Calculated properties

| crystal | symmetry | system | theory | remark | work function φ [eV] | lab value |
|---|---|---|---|---|---|---|
| NiSi | - | slab cut parallel to the (001) plane, with a thickness of about 11 Å | LDA | - | 4.70 | - |
| (100) tetragonal Ta2Ga3 surface | P4/m, #83 | 22.1 Å thick film | PBEsol | - | 4.27 | - |
| GeSnI4 | - | Ag substituting for Sn in a sheet, 25% Ag | LDA | - | 6.03 | - |
| (110) rock salt LaTe surface | - | 11.3 Å thick film | LDA | - | 3.14 | - |
| LaTe3 | - | P at the Te position (P_{Te}) (5-fold site) in a sheet, 1-in-24 replacement | WC | doubtful | 5.31 | - |
| (101) L10 AuAg surface | - | 9.6 Å thick film | PW91 | - | 4.91 | - |
| TiSb2 | I4/mcm | (101) surface, 10.8 Å film | r²SCAN+SOC | - | 4.25 | - |
| PtNiAl3 | P3m1 | (11-20) surface, 4.1 Å film | r²SCAN+rVV10 | - | 4.84 | - |
| CuGaO2 | - | F at the O position (F_{O}) (site 3 of 4) in a sheet, 25% F doping | PBEsol | doubtful | 4.85 | - |
| (010) Ga-I surface | - | 15.3 Å thick film | LDA | - | 4.71 | Ga (Cmce): work function = 4.3 eV |
| AgAl5 | P2/m | (001) surface, 20.8 Å film | PBEsol | - | 4.07 | - |
| Bi2Sb2S3Te3 | - | Pb at the Sb position (Pb_{Sb}) (site 1 of 2) in a sheet, 1-in-4 replacement | PW91 | doubtful | 5.59 | - |